[LDA] wurtzite Zn0.67Mg0.33O with lanthanum substituted on 12.5% of cation sites and a compensating cation-vacancy concentration of 6.25% of cation sites, stress-free, one quasi-random Zn23Mg16La6O48 cell (remark: not checked against measurements): lattice constant a = 3.290 Å, lattice constant c = 5.082 Å
[r²SCAN] wurtzite-type AlN with zinc substituted on 33.3% and tantalum on 16.7% of the cation sites, stress-free, one quasi-random Al24Zn16Ta8N48 cell (remark: not checked against measurements): lattice constant a = 3.232 Å, lattice constant c = 5.087 Å
[GGA-PBEsol] cubic (zinc blende) Al0.67Sc0.33N with 12.5 cation% substitutional Ca and compensating N vacancies (4.17% of N sites), stress-free, one quasi-random Al26Sc16Ca6N46 cell (remark: not checked against measurements): lattice constant a = 4.633 Å
[r2SCAN+rVV10] Mg-doped layered hexagonal ZnO (16.7% of cation sites, layers held flat), stress-free, one quasi-random Zn40Mg8O48 cell (remark: not checked against measurements): lattice constant a = 3.426 Å, lattice constant c = 4.389 Å
[r2SCAN+rVV10] wurtzite Al0.75Sc0.25N containing 2.08 at.% lanthanum relative to total cations, stress-free, one quasi-random Al35Sc12LaN48 cell (remark: not checked against measurements): lattice constant a = 3.234 Å, lattice constant c = 5.033 Å
[r2SCAN+rVV10] rutile-type TiO2–ZrO2 superlattice with (100) interfaces, 1 and 3 cation planes in turn, stress-free, space group P2, the ideal rutile cell's axes (remark: not checked against measurements): lattice constant a = 4.783 Å, lattice constant b = 4.779 Å, lattice constant c = 3.220 Å, volume per formula unit = 36.80 Å³, largest deviation of a cell angle from 90° = 1.0 degrees
[r²SCAN] Hf0.5Zr0.5O2:Ce (Pca2₁, Ce on 12.5% of cation sites), (001) film at 0% biaxial strain, one quasi-random Hf14Zr14Ce4O64 cell (remark: not checked against measurements): lattice constant a = 5.305 Å, lattice constant b = 5.105 Å, lattice constant c = 5.138 Å
[GGA-PBEsol] wurtzite Al0.67Sc0.33N containing 12.5 at.% yttrium relative to total cations, stress-free, one quasi-random Al26Sc16Y6N48 cell (remark: not checked against measurements): lattice constant a = 3.374 Å, lattice constant c = 4.963 Å
[r2SCAN+rVV10] polar o-phase of ZrO2 (Pca2₁), (001) film at 0% biaxial strain (remark: not checked against measurements): lattice constant a = 5.271 Å, lattice constant b = 5.061 Å, lattice constant c = 5.083 Å
[HSE] wurtzite AlN with hafnium substituted on 6.25% of cation sites and a compensating cation-vacancy concentration of 2.08% of cation sites, stress-free, one quasi-random Al44Hf3N48 cell (remark: not checked against measurements): lattice constant a = 3.141 Å, lattice constant c = 4.992 Å
[GGA-PBEsol] ruthenium (P63/mmc): lattice constant a = 2.692 Å, lattice constant c = 4.247 Å
[r²SCAN] PtBiTe (P213) (remark: without dispersion, so weakly bound layers or chains may lie too far apart): lattice constant a = 6.724 Å